DFT results

| crystal | space group | system | method | ionization potential (IP) [eV] | lab value |
|---|---|---|---|---|---|
| ZnMg2Sb2 | P3m1 | (01-11) surface plane, top layer Sb, then Mg, from the bulk band edges | HSE06 hybrid DFT | 4.69 | - |
| MoTe2 | P63mc | (0001) surface plane, top layer Te, then Mo, Te and Te, from the bulk band edges | r2SCAN+rVV10 | 5.08 | MoTe2 (P63/mmc): ionisation energy = 4.9 eV ((0001) face, photoemission) |
| defect chalcopyrite Ga2ZnSe4 | I-4 | (110) surface plane, top layer a half-occupied layer of GaSe2, then Se, from the bulk band edges | HSE06 hybrid DFT | 6.81 | - |
| Ag2CdSiTe2Se2 | C2 | (001) surface, ending in half a plane of Cd over Te, from the bulk band edges | r2SCAN+rVV10 | 5.36 | - |
| MgCd3O4 | P-43m | (100) surface, ending in half a plane of Cd over 2 O, from the bulk band edges | r2SCAN meta-GGA | 5.35 | - |
| GdP5 | P21/m | (010) surface, ending in half a plane of GdP over P, from the bulk band edges | r2SCAN meta-GGA | 4.68 | - |
| MoW11O36 | Pmmm | (001) surface plane, top layer a half-occupied layer of O, then O, W2O2, O, 2 O, WO, 2 O, O, W2O2, O, 2 O, WO, 2 O, O, W2O2, O, 2 O and WO, from the bulk band edges | r2SCAN meta-GGA | 7.69 | - |
| CaGa2O4 | P21/c | (100) surface, ending in half a plane of Ca over O, from the bulk band edges | HSE06 hybrid DFT | 7.02 | - |
| Y2GeO5 | C2/c | (10-1) surface, ending in O over O and Y, from the bulk band edges | r2SCAN meta-GGA | 7.36 | - |
| SrS2 | I4/mcm | (100) surface, ending in S over Sr, from the bulk band edges | r2SCAN meta-GGA | 4.55 | - |
| MoAgF6 | P-1 | (1-11) surface plane, top layer F, then 2 F, from the bulk band edges | HSE06 hybrid DFT | 7.49 | - |
| ordered Mg0.5Zn0.5Se | P3m1 | (10-10) surface plane, top layer MgSe, then ZnSe, from the bulk band edges | HSE06 hybrid DFT | 6.23 | - |
| NbP2S8 | P-4n2 | (001) surface, ending in S over 2 S, P and S, from the bulk band edges | HSE06 hybrid DFT | 6.17 | - |
| Cd2Zn2Te3Se | C2 | (11-1) surface, ending in ZnTe over CdTe, from the bulk band edges | r2SCAN+rVV10 | 5.54 | - |
| K4B10O15(OH)4 | C2/c | (110) surface, ending in half a plane of O over H, O (out of B2O5), B (out of KB2OH), O (out of 3 O), half a plane of B, 2 O (out of 3 O), KBOH (out of KB2OH), B2O4 (out of B2O5), BH, B, half a plane of O and K2BO3, from the bulk band edges | r2SCAN meta-GGA | 7.62 | - |
| MnSrGe | P4/nmm | (001) surface plane, top layer Sr, then Ge, from the bulk band edges | HSE06 hybrid DFT | 2.02 | - |
| Au2SnF8 | P-1 | (1-11) surface, ending in F over F and AuF, from the bulk band edges | HSE06 hybrid DFT | 9.87 | - |
| ordered CuInSe0.5S1.5 | C2 | (110) surface plane, top layer Cu, then S, from the bulk band edges | r2SCAN meta-GGA | 5.29 | - |
| Sc2SeS2 | Immm | (103) surface plane, top layer S, then Sc2Se, from the bulk band edges | HSE06 hybrid DFT | 6.11 | - |
| gunningite (ZnSO4·H2O) | - | (011) surface plane, top layer O, then 2 O, from the bulk band edges | HSE06 hybrid DFT | 9.02 | - |
| cadmoselite (CdSe) | - | (21-30) surface plane, top layer CdSe, then CdSe, from the bulk band edges | r2SCAN+rVV10 | 5.99 | CdSe (wurtzite, P63mc): ionisation energy = 6.5 eV |
| InAgTeSe | I212121 | (110) surface plane, top layer AgInSe2, then AgInTe2, from the bulk band edges | r2SCAN+rVV10 | 5.46 | - |
| La2GaN3 | C2/c | (010) surface, ending in half a plane of Ga4N2 over La2N3, from the bulk band edges | HSE06 hybrid DFT | 4.25 | - |
| MgNa3HP2O8 | P-1 | (010) surface plane, top layer a half-occupied layer of NaMg, then 2 O, from the bulk band edges | r2SCAN meta-GGA | 6.04 | - |
| delafossite CuScO2 | R-3m | (01-15) surface, ending in half a plane of ScO2 over Cu, from the bulk band edges | r2SCAN meta-GGA | 5.30 | - |
| GaAgGeSe4 | I-4 | (100) surface plane, top layer a half-occupied layer of Se, then a half-occupied layer of Se and AgGaGe, from the bulk band edges | r2SCAN+rVV10 | 6.42 | - |
| ZnGeN2 | I-42d | (101) surface, ending in half a plane of N over Zn, from the bulk band edges | r2SCAN meta-GGA | 6.26 | - |
| 3C-SiC | - | (100) surface plane, top layer Si, then C, from the bulk band edges | HSE06 hybrid DFT | 6.81 | SiC (cubic, F-43m): ionisation energy = 7 eV (photoemission threshold) |
| BiGa2S4 | P4/nnc | (110) surface, ending in half a plane of Bi over S, from the bulk band edges | r2SCAN meta-GGA | 5.67 | - |
| K2GeAs2 | Ibam | (110) surface plane, top layer K, then As, from the bulk band edges | r2SCAN+rVV10 | 2.26 | - |
| MnLaSbO | P4/nmm | (101) surface plane, top layer La, then MnO, from the bulk band edges | HSE06 hybrid DFT | 3.16 | - |
| RbGdSe2 | R-3m | (10-11) surface, ending in half a plane of Rb over Se, from the bulk band edges | r2SCAN+rVV10 | 4.45 | - |